Formula & System & Theory & Remark & Core-level Mo 3d5/2 binding energy (from the Fermi level, calibrated to one measured line) [eV] & Core-level Mo 3d5/2 binding-energy shift (relative to the substrate's own line) [eV] & Initial-state part of the Mo 3d5/2 shift (relative to the substrate's own line) [eV] & Final-state (screening) part of the Mo 3d5/2 shift (relative to the substrate's own line) [eV] \\
\hline
bare Mo(110) & surface Mo atom (bonded to 10 Mo, and to Br of the adsorbate; level with the adsorbate-free surface's top heavy atom; one of 4 alike) beside reacted TiBr4 (split into Br2Ti (on Mo) and 2 × Br (on Mo)), coverage 0.89 per nm² & r²SCAN ΔSCF on r²SCAN+rVV10 geometries & its lab check passed, but had no case like this; other products may be lower & 227.72 & -0.18 & -0.06 & -0.12 \\